DFT results

Crystal & Space group & Method & Theoretical density [g cm⁻³] & E$_{compound}$ − E$_{competing}$ phases [meV per atom] & Cohesive energy (E$_{coh}$) [eV atom⁻¹] \\
\hline
thortveitite-type Cd2As2O7 & C2/m & r2SCAN & 5.34 & 7 & 3.94 \\